Calculations on the F₄Pd (100) surface [I4₁md, No. 109] (t_film = 13.2 Å) with PBEsol yield an electron affinity of 8.73 eV.
With HSE06, we obtain for the ordered Sc₀.₅In₀.₅N (110) surface [P4/mmm, No. 123] (t_film = 6.9 Å) an electron affinity of 3.64 eV.
With WC, we obtain for an ultrathin sheet of BiSbSeTe₂ (remark: doubtful) an electron affinity of 4.61 eV.
With rSCAN, we obtain for the Cu₂GaInO₄ (101̄0) surface [P3̄m1, No. 164] (t_film = 8.2 Å) an electron affinity of 4.52 eV.
With PBE+D3(BJ), we obtain for the beta-Li₂O₄S (001) surface (t_film = 8.0 Å) an electron affinity of 1.28 eV.
Calculations on the As₂GaIn₂P (010) surface [Cm, No. 8] (t_film = 6.2 Å) with PBEsol yield an electron affinity of 4.67 eV.
Calculations on an ultrathin sheet of BiSbSe₂Te with PBE (remark: doubtful) yield an electron affinity of 4.77 eV.
Calculations on the ordered AlP₀.₆As₀.₄ (100) surface [Imm2, No. 44] (t_film = 4.0 Å) with PBE yield an electron affinity of 3.70 eV.
Calculations on an ultrathin sheet of Sb₂Se₃ [Pnma, No. 62] (1-layer-thick film) with LDA yield an electron affinity of 4.57 eV. When Sb2Se3 (Pnma) is measured, the electron affinity is 4.15 eV.
With PBE, we obtain for the ordered Sn₀.₅Ge₀.₅ (010) surface [P2₁/m, No. 11] (H-terminated 6.6 Å slab) an electron affinity of 3.83 eV.
Calculations on the ordered HgS₀.₅Se₀.₅ (010) surface [Cm, No. 8] (t_film = 6.4 Å) with PBE yield an electron affinity of 4.36 eV.
Calculations on the ordered Hf₀.₅Zr₀.₅O₂ (010) surface [P2₁/m, No. 11] (t_film = 7.1 Å) with PBE0@PBE yield an electron affinity of 1.09 eV.